Computed values

At the r²SCAN ΔSCF on r²SCAN+rVV10 geometries level, a C atom (in C9H15Pt; bonded to H, 2 C and Pt, and to Ru of the surface; C-C 1.46 to 1.48 Å, C-Pt 2.42 Å, C-surface Ru 2.24 Å; one of 2 alike) of the adsorbed product of the step Pt(MeCp)Me3 → C9H15Pt* + H* (Pt(MeCp)Me3 dissociates at a C-H bond of the ring's methyl) on pristine Ru(0001) (coverage 0.99 × 10¹⁴ cm⁻²) (remark: not checked against measurements; the product may have lower forms) shows a core-level C 1s binding-energy shift (relative to C bonded to H, 2 C and Pt in gaseous Pt(MeCp)Me3, 1.43, 1.43 and 2.33 Å from its heavy neighbours, after adding the adsorbate-free surface's work function) of -0.28 eV, an initial-state part of the C 1s shift (relative to C bonded to H, 2 C and Pt in gaseous Pt(MeCp)Me3, 1.43, 1.43 and 2.33 Å from its heavy neighbours, after adding the adsorbate-free surface's work function) of 1.95 eV and a final-state (screening) part of the C 1s shift (relative to C bonded to H, 2 C and Pt in gaseous Pt(MeCp)Me3, 1.43, 1.43 and 2.33 Å from its heavy neighbours, after adding the adsorbate-free surface's work function) of -2.23 eV.